First-principles data

r2SCAN+rVV10 gives the reaction SiH4(g) + Cl* → H* + SiH3Cl(g) (exchange with a surface group; the two bonds swap partners) at a surface Si atom on Cl-terminated Si(110) (surface cell area 1.25 nm²) (remark: includes the strain of a crowded layer) a length of the new H-Si bond in the product of 1.48 Å.

r2SCAN+rVV10 gives the reaction GeH4(g) + Cl* → H* + GeH3Cl(g) (exchange with a surface group; the two bonds swap partners) at a surface Si atom on Cl-terminated Si0.5Ge0.5(001)-(2×1) at the in-plane lattice parameter of Si (−2.0% strain) (surface cell area 2.36 nm²) (remark: one random arrangement of the alloy) a length of the new H-Si bond in the product of 1.49 Å.